Within PW6B95-D3(BJ)//ωB97X-D3(BJ), the reactant complex of the gas-phase reaction Hf(CH3)2Cp2 + SiF(OH)(OSiH3)2 → Hf(OSiF(OSiH3)2)(CH3)2Cp + CpH (singlet; second reactant: a molecular model of a silanol beside a fluoride; surface modeled: silica) (remark: not checked against measurements) is found to have an enthalpy at 298 K relative to the separated reactants of -30.6 kJ/mol.
The band of the rock of CH3 bonded to C (mixed with the bend of CH bonded to two C and Hf; the higher in wavenumber of 2 such; 3 modes per cell) at the reacting site after the step O-H* + Hf(MeCp)2Me(OMe) → O-Hf(MeCp)2(OMe)* + CH4 on α-cristobalite SiO2(101) with 4.9 single silanols per nm² (1.6 nm² cell) was studied in DFT (PBEsol) (remark: not checked against measurements; the product may have lower forms), where its infrared intensity (per cell, field normal to the surface) equals 100 km/mol.
the reactant complex of the gas-phase reaction Si(CH3)3(NHSi(CH3)3) + Si(O)(OSiH3)3 → Si(CH2)(CH3)2(NHSi(CH3)3) + Si(OH)(OSiH3)3 (doublet; second reactant: a molecular model of a non-bridging oxygen, which is an Si-O radical; surface modeled: silica) was studied in ωB97X-D3(BJ), where its C-H distance (bond that the reaction breaks) equals 1.10 Å, its C-H Mayer bond order (bond that the reaction breaks) equals 0.92, its O-H distance (bond that the reaction forms) equals 2.55 Å and its O-H Mayer bond order (bond that the reaction forms) equals 0.00.
diamond-cubic germanium was studied in PBEsol (partly with r²SCAN force constants) + Boltzmann transport (3- and 4-phonon scattering) (remark: the host's gap nearly or wholly closes in this functional; only informally compared with measurements), where its lattice thermal conductivity at 300 K (isotopically pure) equals 55.5 W/(m K).